{"compound": "gas-phase reaction SiI3N(C(CH3)(NCH3))(CH3) → SiI2N(C(CH3)(NCH3))(CH3) + I", "method": "r2SCAN+rVV10//PBE0-D3(BJ)", "reaction enthalpy Δ_rH at T = 298 K [kJ mol⁻¹]": 256.4}
{"compound": "HfO2/SiO2 on Si(110)", "system": "Si dangling bond (backed by three Si, a centre of the Pb family) near the interface, 0.9 Å into the Si from interface 1, the upper (110) face of Si against SiO2, total charge 0, reaction: Si• + H2 → Si-H + H", "method": "r2SCAN+rVV10", "remark": "one path at one site in one model; the released atom ends up bonded, not free; the same calculation in HSE06 missed its lab check", "initial-state energy on the reaction path, measured from the bare neutral dangling bond and isolated H2 [eV]": 0.29, "relative energy of the transition state (zero: separated neutral dangling bond and H2 gas molecule) [eV]": 1.62, "energy of the reaction-path end point relative to the neutral dangling bond and H2 at infinite separation [eV]": 0.71, "E(separated products) − E(separated reactants) [eV]": 1.63}
{"compound": "gaseous SCl⁺", "system": "cation of: sulfur monochloride", "method": "ωB97M-V//ωB97X-D3(BJ)", "spin multiplicity of the lowest electronic state": 3}
{"compound": "gaseous NiCp(allyl)⁺", "system": "doublet, rearranged, cation of: (allyl)(cyclopentadienyl)nickel", "method": "ωB97X-D3(BJ)", "zero-point vibrational energy [eV]": 4.315}
{"compound": "clean p(2×2)-reconstructed Ge(100) surface with asymmetric (buckled) dimers after uptake of 3.1 F atoms/nm²", "system": "1.28 nm² slab cell", "method": "rev-vdW-DF2//r2SCAN+rVV10", "remark": "r2SCAN+rVV10 missed its lab check on level shifts", "vacuum potential energy step change from the unmodified surface, relative to the deep-slab potential [eV]": 1.15}
{"compound": "3C-carborundum", "space_group": "F-43m, #216", "system": "Y_C center", "method": "r2SCAN meta-GGA", "remark": "this charge state isn't settled", "QTAIM charge of the Y atom with the defect in the +1 charge state [e]": 1.43}
{"compound": "the gas-phase dissociative electron attachment e⁻ + HfCpF3 → HfF3 + Cp⁻", "method": "PBE0-D3(BJ)//ωB97X-D3(BJ)", "remark": "not checked against measurements", "0 K thermochemical threshold energy [eV]": 2.53}
{"compound": "clean monoclinic HfO2(-111) surface", "system": "N atom (in H6NSi2; bonded to 2 Si, and to Hf of the surface) of reacted trisilylamine (split into SiH3 (on O) and H6NSi2 (on Hf)), adsorption density 0.76 nm⁻²", "method": "PBEsol ΔSCF on r2SCAN+rVV10 geometries", "remark": "its lab check passed, but had no case like this; other products may be lower", "N 1s XPS peak position on a binding-energy scale zeroed at the adsorbate-free surface's vacuum level and calibrated with one measured line [eV]": 402.08}
{"compound": "a-InGaZnO4", "system": "In atom (bonded to 5 O; 3.04 Å from the defect) at interstitial H (charge -1; as a hydroxyl; nearest metals Ga at 2.5 Å, Zn at 2.7 Å, In at 3.0 Å, In at 3.2 Å and Zn at 3.6 Å)", "method": "LAK on r2SCAN geometries", "remark": "such values missed their lab check, which had only other elements; a learned potential made the glass; metals trap two of the electrons, and in HSE06 such forms are almost never as stable as charge +1; includes a lasting rearrangement of the glass", "C_Q(¹¹⁵In) [MHz]": -352}
{"compound": "interstitial atom of C sitting inside the free-standing InSe monolayer", "method": "HSE06 hybrid DFT", "remark": "the defect holds the carrier little better than the perfect sheet does; such values missed their lab check", "trap level E_t − E_v (+/2+) [eV]": -0.49, "trap depth E_c − E_t (+/2+) [eV]": 2.76, "absolute (+2/+1) transition level (vacuum level = 0) [eV]": -6.93}
{"compound": "amorphous SiO2 with 4.1 OH groups/nm²", "system": "surface O atom (bonded to Si, and to Hf of the adsorbate; 0.6 Å below the adsorbate-free surface's top heavy atom) beside the adsorbed product of the step O-H* + O-Hf(OMe)3* → (O)2Hf(OMe)2* + MeOH (earlier: Hf(OMe)4 monomer binds at O-H and loses OMe as MeOH), adsorption density 0.69 nm⁻²", "method": "PBEsol ΔSCF on r2SCAN+rVV10 geometries", "remark": "its lab check passed, but had no case like this; one small patch, and a learned potential made the glass; the surface is metastable, as it has a lower form; the product may have lower forms", "O 1s XPS peak position on a binding-energy scale zeroed at the adsorbate-free surface's vacuum level and calibrated with one measured line [eV]": 536.81, "O 1s core-level shift with respect to the substrate line [eV]": -1.35}
{"compound": "aqueous-phase acidic hydrolysis of the silicon–nitrogen bond by H3O⁺ in silicon nitride modeled as the SiF3-N(SiH3)2 cluster", "system": "3 extra explicit H2O, [etchant] = 1 M, associative pathway", "method": "ωB97M-V/SMD//B3LYP-D4", "remark": "this method missed its lab check; ωB97M-V's Si-N barriers are far below those from measured etch rates", "gas-phase electronic contribution to the activation free energy at 25 °C [kJ mol⁻¹]": 76.0, "solvation part of ΔG_act (continuum model, T = 25 °C) [kJ mol⁻¹]": -78.2, "ΔZPE‡ at 25 °C [kJ mol⁻¹]": 7.7, "thermal enthalpy contribution to ΔG‡ at 25 °C [kJ mol⁻¹]": -8.5, "−TΔS‡ at 25 °C [kJ mol⁻¹]": 73.8}
{"compound": "gaseous BMe2Br", "system": "name: bromodimethylborane", "method": "ωB97M-V//ωB97X-D3(BJ)", "Br 4p contribution to the orbital from which the electron is removed in vertical ionisation [%]": 82, "C 2p contribution to the orbital from which the electron is removed in vertical ionisation [%]": 13, "RMS radius of the vertically ionized orbital [Å]": 1.7}
{"compound": "WO* + * → W* + O* on Si-terminated tetragonal WSi2(112), with * a surface site", "method": "harmonic transition-state theory on optB88-vdW//rev-vdW-DF2", "remark": "the same calculation in rev-vdW-DF2 missed its lab check on barriers; the surface itself rearranges; the saddle has no imaginary mode on a rigid slab; a much lower path may exist", "base-10 logarithm of the per-site reverse rate constant in s⁻¹ at 300 °C and unit coverages": 6.8}
{"compound": "platinum dialuminide", "space_group": "Fm-3m, #225", "method": "r2SCAN + defect scattering theory", "remark": "not checked against measurements", "Δρ_0/Δc for excess Al incorporated as interstitial Al, c in at.%, c → 0 [μΩ-cm]": 8.91}
{"compound": "clean TiN (100) facet", "system": "tetrakis(dimethylamido)hafnium adsorbed on a full inhibitor layer of butylphosphonic acid (bound by BuPO3H2 → PC4H10O3* + ½ H2; 5.6 per nm²), less one molecule per cell,, 1.78 nm² periodic slab, gas held at 10 Pa", "method": "transition-state theory on rev-vdW-DF2//r2SCAN+rVV10", "remark": "not checked against measurements; with estimated vibrations", "common logarithm of the fraction of sites occupied by the intact molecule at equilibrium at 250 °C, disregarding reactions": -11.2}
{"compound": "InI3-loss channel in gas-phase electron ionization of (InI3)2 yielding InI3⁺ and 2 electrons", "method": "ωB97M-V//ωB97X-D3(BJ)", "remark": "not checked against measurements", "0 K thermochemical threshold energy [eV]": 10.28}
{"compound": "H-loss channel forming Ge(SiH3)⁻ in DEA to gaseous GeH(SiH3)", "method": "r2SCAN-D4//ωB97X-D3(BJ)", "remark": "not checked against measurements", "0 K thermochemical threshold energy [eV]": 0.99}
{"compound": "vapor-phase elimination of atomic H from GaH2(AsH3) to give GaH(AsH3)", "method": "r2SCAN-D4//ωB97X-D3(BJ)", "remark": "not checked against measurements", "BDE at 0 K [eV]": 2.04}
{"compound": "K + La system (two neutral atoms in free space)", "system": "lowest electronic state found, relative to the separated-atom limit", "method": "scalar-relativistic Hartree-Fock", "remark": "not checked against measurements", "interaction energy ΔE_int at 0.25 Å [eV]": 10909.7, "interaction energy ΔE_int at 0.3 Å [eV]": 7034.7, "interaction energy ΔE_int at 0.35 Å [eV]": 4749.5, "interaction energy ΔE_int at 0.4 Å [eV]": 3349.4, "interaction energy ΔE_int at 0.45 Å [eV]": 2446.8, "interaction energy ΔE_int at 0.5 Å [eV]": 1824.6}
{"compound": "uncovered (0001) face of cobalt", "system": "reacted SF6 (split into F4S (on Co) and 2 × F (on Co)), adsorption density 1.19 nm⁻²", "method": "r2SCAN on r2SCAN+rVV10 geometries", "remark": "other products may be lower", "surface work function in the presence of the adsorbate [eV]": 4.84}
{"compound": "clean (110) facet of W", "system": "SiH2I2 adsorbed, in-plane cell area 1.13 nm²", "method": "transition-state theory on optB88-vdW//r2SCAN+rVV10", "remark": "not checked against measurements; a lower, reacted state exists", "Arrhenius activation energy of molecular desorption at 250 °C [eV]": 3.07, "log10 of the molecular desorption rate constant in s⁻¹ at 150 °C": -19.0, "log10 of the molecular desorption rate constant in s⁻¹ at 250 °C": -12.0, "log10 of the molecular desorption rate constant in s⁻¹ at 350 °C": -7.3, "log10 of the molecular desorption rate constant in s⁻¹ at 450 °C": -3.9}
{"compound": "the gas-phase dissociative ionization e⁻ + Ta(NtBu)(NMe2)2 → Ta(NMe2)2⁺ + NtBu + 2 e⁻", "method": "B2GP-PLYP-D3(BJ)//ωB97X-D3(BJ)", "remark": "not checked against measurements; a ground state's spin is unsure", "0 K thermochemical threshold energy [eV]": 11.87}
{"compound": "monoclinic (P21/c) ZrO2 with Ta on 12.5% of the cation sites and N on 6.25% of the anion sites", "system": "stress-free, one quasi-random Zr28Ta4O60N4 cell", "method": "HSE06 hybrid DFT", "remark": "not checked against measurements", "calculated E_gap (counting any defect levels) [eV]": 4.49}
{"compound": "NH2 on the (10-15) surface of ruthenium precovered with 5.9 C2H5 species per nm²", "system": "slab cell with a surface area of 1.35 nm²", "method": "rev-vdW-DF2", "remark": "the layer has a lower arrangement that the search missed; the search may have missed a lower arrangement of the layer", "net Bader charge of the adsorbate [e]": -0.31, "ΔΦ_ads [eV]": -0.21, "highest harmonic wavenumber of the adsorbate [cm⁻¹]": 3426}
{"compound": "H-terminated Si0.5Ge0.5(100)-(2×1) (one H per dimer atom)", "system": "reaction PH3 → PH2* + H* (opening one of the surface's Si-Ge bonds), 1.22 nm² periodic slab, gas held at 10 Pa", "method": "transition-state theory on HSE06-D3(BJ)//r2SCAN+rVV10", "remark": "r2SCAN+rVV10 missed its lab check on sticking probabilities; one random arrangement of the alloy", "Arrhenius activation energy of the reaction from the adsorbed state at 250 °C [eV]": 1.54, "log10 of the first-order rate constant for reaction of the adsorbed species, in s⁻¹, at 250 °C": -3.8, "common logarithm of the rate coefficient for the reverse process (per second) at 250 °C": -2.9, "log10 of the site-normalised forward rate (s⁻¹) at 250 °C, reverse step neglected": -11.3}
{"compound": "Cl⁺ fragment ion production via e⁻ + ScCl3(OH2) → ScCl2(OH2) + Cl⁺ + 2e⁻ in the gas phase", "method": "CCSD(T)//ωB97X-D3(BJ)", "remark": "not checked against measurements", "0 K thermochemical threshold energy [eV]": 18.28}
{"compound": "tin-doped HfO2 in the polar Pca2_1 phase, Sn on 3.12% of cation sites", "system": "zero stress, single Hf31SnO64 SQS, lowest-energy unconstrained switching path found, 32 f.u. reversed", "method": "DFT-LDA", "remark": "not checked against measurements", "polarization switching barrier [meV per formula unit]": 59.1}
{"compound": "NH3 adsorbed on Mo(110) already carrying 10.7 O adatoms per square nanometre", "system": "slab cell with a surface area of 1.12 nm²", "method": "optB88-vdW//rev-vdW-DF2", "remark": "the same calculation in rev-vdW-DF2 missed its lab check on clean surfaces; the layer has a lower arrangement that the search missed", "ΔE_ads (negative for stable adsorption) [eV]": -1.39, "ΔE_ads relative to the clean surface (positive = weaker adsorption) [eV]": -0.27}
{"compound": "Sr2Rh5B4", "space_group": "Fmmm", "system": "r2SCAN structure, axes a < b < c", "method": "HSE06 hybrid DFT", "ballistic conductance per unit area across the (111) plane [×10¹⁵ S/m²]": 0.365}
{"compound": "GeCl4 adsorbed on the clean, buckled-dimer Si(100)-p(2×2) surface", "system": "coverage 0.85 per nm², reacted: split into GeCl2 (on Si) and 2 × Cl (on Si), 2 Ge-Cl bonds opened", "method": "rev-vdW-DF2//r2SCAN+rVV10", "remark": "the same calculation in r2SCAN+rVV10 missed its lab check; other products may be lower", "ΔE_ads, reactive, from the gas phase (exothermic < 0) [eV]": -4.89}
{"compound": "the reaction SiH3SiH2SiH2* → SiH2SiH2* + SiH3* on Si-terminated C49-TiSi2(021) (axes a < c < b)", "method": "r2SCAN+rVV10//rev-vdW-DF2", "remark": "not checked against measurements", "reaction energy with each species adsorbed separately [eV]": -1.56}